{"formula": "amorphous InGaZnO4 of low density (5.53 g/cm³)", "case": "O atom (bonded to 1 In and 2 Zn; 3.83 Å from the defect) at interstitial H (charge +1; as a hydroxyl; nearest metals Ga at 2.5 Å, In at 2.7 Å, In at 2.7 Å, In at 2.8 Å and Zn at 3.1 Å)", "xc": "r²SCAN", "remark": "not checked against measurements; a learned potential made the glass; without the cell's charged background, about 0.2 eV higher per unit of positive charge; with the core hole its sign may differ", "initial-state O 1s binding-energy shift (relative to its element's mean in the defect-free film) [eV]": 0.11, "initial-state O 1s binding-energy shift (relative to the same atom without the defect) [eV]": 0.06}